α-quartz SiO2 (P3221), Al on Si's site next to Mg on Si's site, in its lowest form at each charge
functional: DD-r2SCAN
remark: the pair may not be bound; the supercell may bias an open shell's anisotropy; not checked against measurements
gradient of formation energy against tensile biaxial strain, (001) plane, charge -2, p-type limit (EF at VBM): -126 meV/%
minimum ∂E_form/∂ε over orientations, uniaxial tension along [100] with lateral relaxation, charge state -2, Fermi level at Ev: -81 meV/%
maximum strain derivative of the defect formation energy over orientations, uniaxial tension along [100], charge state -2, Fermi level at the VBM: -25 meV/%

gaseous Ti(NHMe)(NMe2)3, name: tris(dimethylamido)(methylamido)titanium
functional: ωB97M-V//ωB97X-D3(BJ)
E(cation, optimized) − E(cation, neutral geometry): -0.73 eV

amorphous phase of Al3O3N, one Kr atom, at one cell's lowest site, centred 2.11 Å from the nearest atom of the undisturbed glass, closest contact Kr to O 2.55 Å, at rest
functional: r2SCAN+rVV10
remark: a learned potential made the glass
maximum guest harmonic frequency in the frozen-host approximation: 230 cm^-1
2nd highest harmonic normal-mode frequency of the gas species with the glass network fixed: 120 cm^-1
ω_harm of the guest (3rd highest mode, fixed host): 80 cm^-1

amorphous gallium zinc oxide with an atomic Ga:Zn ratio of 2:1, O atom (neighbours Ga at 1.84 Å (which has 3 O), Zn at 1.86 Å (3 O), Zn at 1.93 Å (4 O); 2.34 Å from the defect) at an O vacancy (charge 0; the missing O was bonded to 2 Ga and 1 Zn; nearest metals Ga at 1.5 Å, Ga at 1.6 Å, Zn at 2.4 Å, Zn at 3.1 Å and Ga at 3.2 Å), 1 eV broadening, energy scale calibrated to ZnO's measured peak
functional: r2SCAN with a full core hole
remark: such values missed their lab check; a learned potential made the glass
onset energy of the oxygen K-edge NEXAFS spectrum at the 0.25 Mb level: 531.79 eV
centroid energy of the O K-edge absorption spectrum between 528 and 548 eV: 538.81 eV
E_peak (O K-edge XAS, peak 1 of 4): 534.0 eV
hν at the 2nd of 4 O K-edge absorption maxima: 535.5 eV
O K-edge absorption peak energy (3rd of 4 peaks): 536.8 eV
position of the 4th of 4 absorption peaks at the O K edge: 541.4 eV

SiH3CH3* on Si-terminated CoSi2(111) at a preadsorbed EtCp coverage of 3.4 nm⁻², 1.49 nm² cell
functional: optB88-vdW//rev-vdW-DF2
remark: the same calculation in rev-vdW-DF2 missed its lab check on clean surfaces; the layer has a lower arrangement that the search missed; the clean surface's cell may differ in width
shift in adsorption energy vs. the clean surface (positive if weaker): -0.09 eV

V2AlC (P63/mmc), Pt on Al's site
functional: DFT-r2SCAN
remark: not checked against measurements
dissolution energy of Pt with elemental bulk Pt and Al as reference states: -0.37 eV

gas-phase dissociative electron attachment e⁻ + CoH(iPr-amd) → CoH + iPr-amd⁻, iPr-amd: N,N'-diisopropylacetamidinato
functional: PBE0-D3(BJ)//ωB97X-D3(BJ)
remark: not checked against measurements
thermodynamic threshold energy at 0 K: 1.79 eV

beta-Si3N4, defect pair of the O interstitial and the O interstitial (O_i–O_i), net spin 1 μB at charge -1 and 0 μB at charge -2
functional: DFT-r2SCAN
remark: such energies were too low in their lab check
vertical photoluminescence energy for electron capture at charge -1: 1.59 eV
E_abs for hole photoemission to the valence band from q = -1 (vertical): 3.39 eV

CH3OH* dissociation into CH2OH* + H* on the Rh(111) surface at an acac coverage of 1.3 nm⁻², 1.57 nm² cell, acac: acetylacetonate
functional: r2SCAN+rVV10//rev-vdW-DF2
remark: the same calculation in rev-vdW-DF2 missed its lab check on clean surfaces' barriers; the slab's lower magnetic state isn't used; the clean surface's cell may differ in width
coverage-induced shift of the transition-state energy from its clean-surface value, both relative to the gas phase: -0.24 eV

AlTiN2 (I41/amd), vacancy-assisted diffusion of substitutional Fe on N sites, an ordered alloy
functional: PBEsol on r2SCAN geometries
remark: not checked against measurements
vacancy–solute binding energy, positive for attraction: 0.92 eV

6L WSe2 with AbA-BcB-CaC-AbA-CaC-AbA stacking, sites lettered from the bottom, anions in capitals
functional: r2SCAN+rVV10
remark: not checked against measurements
VB edge position at Γ relative to E_vac on the upper side: -5.086 eV
fraction of the VBM probability density in layer 1 from the bottom: 1 %
fraction of the VBM probability density in layer 2 from the bottom: 6 %
fraction of the VBM probability density in layer 3 from the bottom: 24 %
fraction of the VBM probability density in layer 4 from the bottom: 40 %
fraction of the VBM probability density in layer 5 from the bottom: 24 %

BH3(a) → BH2(a) + H(a) on the Mo(110) surface with a preadsorbed oxygen density of 10.7 atoms/nm², 1.12 nm² cell
functional: rev-vdW-DF2
remark: this method missed its lab check on clean surfaces' barriers; the layer rearranges into a higher form than its reference, and a lower one may exist; the layer has a lower arrangement that the search missed
forward activation barrier from the adsorbed reactant: 0.15 eV